Calculated properties

Within r²SCAN+rVV10 with HSE06 band edges, the tetragonal Tb2O2Te(101)/tetragonal BaSe3(100) heterointerface (remark: 4f levels left out) is found to have a valence band discontinuity ΔEv (positive if higher in Tb2O2Te) of 1.47 eV and a conduction band discontinuity ΔEc (positive if higher in Tb2O2Te) of 1.38 eV.